Simulation summary

## strontium platinum zinc germanide Sr<sub>2</sub>Pt<sub>3</sub>ZnGe<sub>4</sub> in No. 115
optB88-vdW results
energy of formation: -0.73 eV/atom

## iron silver copper oxide FeAg<sub>2</sub>CuO<sub>4</sub> in No. 10, sheared by +4.5% between the [010] and [001] axes
PET-OMat-S (machine-learned potential) results
remark: doubtful: it relaxed to a cell whose proportions differ from the given one's by over 8%
energy relative to the unstrained cell: 1.398 meV/atom
shear stress: 0.866 GPa